First-principles data

We ran HSE on oxygen on the carbon site (O$_{C}$) in zinc-blende SiC (3C polytype, charge +1, spin 1/2, about Td symmetry, nucleus: C with 4 Si at 1.88 to 1.89 Å, 3.5 Å from the atom with the most spin, mean of 12 alike) (remark: the cell is far too small for this state) and found that its isotropic ¹³C hyperfine coupling a is 1.54 MHz, its axial ¹³C hyperfine coupling b (A∥ = a + 2b) is -0.06 MHz, its net spin on the atom (in its Voronoi cell) is 0.002 electrons and its net p spin on the atom (in its PAW sphere) is -0.001 electrons.
When substitutional fluorine (F$_{C}$) in diamond (C) (charge -1, spin 1, about C3v symmetry, nucleus: C with 4 C at 1.52 to 1.55 Å, 2.33 Å from the atom with the most spin, mean of 3 alike) is calculated with HSE, the isotropic ¹³C hyperfine coupling a is 19.0 MHz, the axial ¹³C hyperfine coupling b (A∥ = a + 2b) is 1.95 MHz, the net spin on the atom (in its Voronoi cell) is 0.032 electrons, the net s spin on the atom (in its PAW sphere) is 0.005 electrons and the net p spin on the atom (in its PAW sphere) is 0.018 electrons.